First-principles data

PtSn3S8 in R-3m, at 300 K
functional: r2SCAN+rVV10
v_median of heat carriers along the axis of largest κ: 2.7 km/s
τ_median of heat carriers along the axis of largest κ: 25 ps

Ba₃Y₂WO₉ in P-3m1
functional: hybrid DFT (HSE06)
ε∞: 4.06
real part of the refractive index: 2.02
n_max − n_min: 0.004
normal-incidence reflectivity from ε∞: 0.113
αe: 28.1 Å³ per formula unit

Zr₁₀Ga₆C in P-31m
functional: DFT (r2SCAN)
a-axis plasma energy: 1.7 eV
ħω_p,c: 3.3 eV

K₄BeAs₂ in R-3m
functional: r2SCAN+rVV10
√⟨u²⟩ per Cartesian component for K at 0 K: 0.071 angstrom
√⟨u²⟩ per Cartesian component for Be at 0 K: 0.077 angstrom
√⟨u²⟩ per Cartesian component for As at 0 K: 0.054 angstrom